When a surface Ge atom (bonded to 3 Ge, and to O of the adsorbate; 0.6 Å below the adsorbate-free surface's top heavy atom; one of 2 alike) beside intact adsorbed O3 on clean Ge(100)-p(2×2) with buckled dimers (adsorbate coverage of 0.78 per nm²) is calculated with r2SCAN+rVV10 (remark: at best metastable, as a reacted form is lower), the d_min(Ge–Ge) is 2.45 Å, the maximum bond distance r_max(Ge–Ge) is 2.47 Å and the length of the Ge-O bond to the adsorbed species is 1.86 Å.